Formula  Case  Theory  Remark  Result
interstitial H at the interfaces of SiO2 on both polar surfaces of GaN  1.6 Å into the amorphous SiO2 from interface 1, the Ga face, (0001), of GaN against SiO2, bonded to 1 O at charge +1, bonded to 1 Ga at charge -1  HSE06  one site in one model; a metastable level; the H stays a proton, with its electrons on the stack's own atoms; this method missed its lab check  ε(+1/0) − E_VBM, GaN 3.04 eV; distance below the GaN CBM of the Fermi level at which charge states +1 and 0 have equal formation energy 0.17 eV; +1/0 trap level above the valence band edge of amorphous SiO2 4.09 eV; (+1/0) charge transition level below the CBM of amorphous SiO2 3.38 eV; ε(0/-1) − E_VBM, GaN 1.91 eV; distance below the GaN CBM of the Fermi level at which charge states 0 and -1 have equal formation energy 1.30 eV
an N vacancy with added OH near the interface of Si3N4 on the polar faces of GaN  1.2 Å into the amorphous Si3N4 from interface 1, the Ga face, (0001), of GaN against Si3N4  HISS  one site in one model; the passivant doesn't stay bonded at the defect; the same calculation in HSE06 missed its lab check  ε(+2/0) − E_VBM, GaN 2.79 eV